First-principles data

- Ni3Ga7 (Im-3m), compare: structure: DFT-LDA DFT-LDA bandgap Eg 0.00 eV
- BiInS (C2/m): DFT (r2SCAN) electron density-of-states effective mass 0.27 m0, hole density-of-states effective mass 1.22 m0, average hole effective mass (r2SCAN) 0.35 m0, minimum CB to CB+1 separation ΔE_min around the CBM 0.73 eV, minimum directional electron effective mass 0.11 m0, maximum directional electron effective mass 0.45 m0